First-principles data

| formula | space group | theory | result | experiment |
|---|---|---|---|---|
| Zn2CdMgS4 | P3m1, #156 | PET-OMat-S (machine-learned potential) | stiffness matrix element C44 18.94 GPa; Poisson's ratio (Hill) 0.330; longitudinal sound velocity v_l (polycrystalline) 4.953 km s⁻¹; transverse acoustic velocity v_T in polycrystalline form 2.493 km s⁻¹; Debye temperature (elastic) 295.4 K | - |
| Al4GaAs4Sb | R3m, #160 | PET-MAD-S 1.6 (machine-learned potential) | stiffness matrix element C44 33.77 GPa | - |
| Al2PAs | R3m, #160 | SevenNet-l3i5 (machine-learned potential) | stiffness matrix element C44 30.84 GPa; Poisson's ratio (Hill) 0.301; empirically predicted hardness H_V 5.380 GPa; longitudinal sound velocity v_l (polycrystalline) 6.438 km s⁻¹; transverse acoustic velocity v_T in polycrystalline form 3.438 km s⁻¹; Debye temperature (elastic) 407.9 K | - |
| AlInO3 | R3c, #161 | SevenNet-0 (machine-learned potential) | stiffness matrix element C44 71.96 GPa; maximum phonon frequency at Γ (simulation cell) 649.2 cm-1; Poisson's ratio (Hill) 0.284; longitudinal sound velocity v_l (polycrystalline) 6.722 km s⁻¹; transverse acoustic velocity v_T in polycrystalline form 3.692 km s⁻¹; Debye temperature (elastic) 558.5 K | - |
| Cd5S3SeTe | R3m | PET-OMat-S (machine-learned potential) | stiffness matrix element C44 13.20 GPa | - |
| Zn2HgMgS4 | P3m1, #156 | PET-OMat-S (machine-learned potential) | stiffness matrix element C44 19.80 GPa; Poisson's ratio (Hill) 0.326; longitudinal sound velocity v_l (polycrystalline) 4.486 km s⁻¹; transverse acoustic velocity v_T in polycrystalline form 2.277 km s⁻¹; Debye temperature (elastic) 269.1 K | - |
| Li4Mg3Cd | R-3m | PET-MAD-S 1.6 (machine-learned potential) | stiffness matrix element C44 12.00 GPa; Poisson's ratio (Hill) 0.292 | - |
| In3P2As | I-4m2, #119 | DFT-PBE | stiffness matrix element C44 38.67 GPa; Poisson's ratio (Hill) 0.278; empirically predicted hardness H_V 4.459 GPa; longitudinal sound velocity v_l (polycrystalline) 4.437 km s⁻¹; transverse acoustic velocity v_T in polycrystalline form 2.459 km s⁻¹; Debye temperature (elastic) 270.9 K | - |
| ilmenite SnCdO3 | - | DFT-PBE | stiffness matrix element C44 26.69 GPa; Poisson's ratio (Hill) 0.355; longitudinal sound velocity v_l (polycrystalline) 5.191 km s⁻¹; transverse acoustic velocity v_T in polycrystalline form 2.463 km s⁻¹; Debye temperature (elastic) 345.5 K | SnCdO3 (perovskite structure, Pnma): longitudinal speed of sound 6.33 km/s (polycrystal), transverse speed of sound 3.38 km/s (polycrystal) |
| Co3Mn | P4/mmm, #123 | PET-OMat-S (machine-learned potential) | stiffness matrix element C44 129.8 GPa; Poisson's ratio (Hill) 0.286; longitudinal sound velocity v_l (polycrystalline) 5.418 km s⁻¹; transverse acoustic velocity v_T in polycrystalline form 2.967 km s⁻¹; Debye temperature (elastic) 437.4 K | - |
| GaIn2Sb3 | P3m1, #156 | PET-OMAD-S (machine-learned potential) | stiffness matrix element C44 19.74 GPa | - |
| Nb2BiTaLi4O12 | R3, #146 | MACE-MPA-0 (machine-learned potential) | stiffness matrix element C44 62.13 GPa; Poisson's ratio (Hill) 0.238; longitudinal sound velocity v_l (polycrystalline) 5.619 km s⁻¹; transverse acoustic velocity v_T in polycrystalline form 3.295 km s⁻¹; Debye temperature (elastic) 483.6 K | - |
| AuAlTe2 | R3m | SevenNet-0 (machine-learned potential) | stiffness matrix element C44 7.74 GPa; Poisson's ratio (Hill) 0.413; longitudinal sound velocity v_l (polycrystalline) 2.961 km s⁻¹; transverse acoustic velocity v_T in polycrystalline form 1.142 km s⁻¹; Debye temperature (elastic) 122.3 K | - |
| MgCdSSe | P3m1 | SevenNet-0 (machine-learned potential) | stiffness matrix element C44 12.48 GPa; Poisson's ratio (Hill) 0.362; longitudinal sound velocity v_l (polycrystalline) 4.019 km s⁻¹; transverse acoustic velocity v_T in polycrystalline form 1.866 km s⁻¹; Debye temperature (elastic) 210.0 K | - |
| Hf2CoAuSn2 | R3m | MACE-MPA-0 (machine-learned potential) | stiffness matrix element C44 58.26 GPa | - |
| Sn2GeSi | R3m, #160 | PET-OMat-S+D3(BJ) (machine-learned potential) | stiffness matrix element C44 28.57 GPa; Poisson's ratio (Hill) 0.240; empirically predicted hardness H_V 4.842 GPa; longitudinal sound velocity v_l (polycrystalline) 4.328 km s⁻¹; transverse acoustic velocity v_T in polycrystalline form 2.530 km s⁻¹; Debye temperature (elastic) 275.0 K | - |
| Fe2CoNi | P4/mmm | EAM (force field) | stiffness matrix element C44 97.55 GPa | - |
| InGa3As2Sb2 | P3m1 | PET-MAD-S 1.6 (machine-learned potential) | stiffness matrix element C44 24.50 GPa; Poisson's ratio (Hill) 0.266; empirically predicted hardness H_V 4.375 GPa; longitudinal sound velocity v_l (polycrystalline) 4.082 km s⁻¹; transverse acoustic velocity v_T in polycrystalline form 2.304 km s⁻¹; Debye temperature (elastic) 253.5 K | - |
| Al2Ga2InAs5 | R3m, #160 | PET-OMat-S+D3(BJ) (machine-learned potential) | stiffness matrix element C44 31.15 GPa; Poisson's ratio (Hill) 0.272; empirically predicted hardness H_V 5.314 GPa | - |
| Zn2MgS2Se | P3m1, #156 | PET-OMAD-S+D3(BJ) (machine-learned potential) | stiffness matrix element C44 17.25 GPa | - |
| Tl9ScY2 | P-3m1, #164 | MACE-MPA-0 (machine-learned potential) | stiffness matrix element C44 15.88 GPa; maximum phonon frequency at Γ (simulation cell) 112.4 cm-1 | - |
| AlInPAs | P3m1, #156 | r2SCAN+D3(BJ) | stiffness matrix element C44 30.62 GPa; Poisson's ratio (Hill) 0.282; longitudinal sound velocity v_l (polycrystalline) 5.361 km s⁻¹; transverse acoustic velocity v_T in polycrystalline form 2.955 km s⁻¹; Debye temperature (elastic) 340.3 K | - |
| Sc4InN5 | I4/mmm | PET-OMAD-S (machine-learned potential) | stiffness matrix element C44 134.4 GPa; Poisson's ratio (Hill) 0.217; longitudinal sound velocity v_l (polycrystalline) 8.442 km s⁻¹; transverse acoustic velocity v_T in polycrystalline form 5.075 km s⁻¹; Debye temperature (elastic) 741.6 K | - |
| In5P4As | R3m, #160 | SevenNet-0 (machine-learned potential) | stiffness matrix element C44 25.31 GPa; Poisson's ratio (Hill) 0.286; empirically predicted hardness H_V 4.212 GPa | - |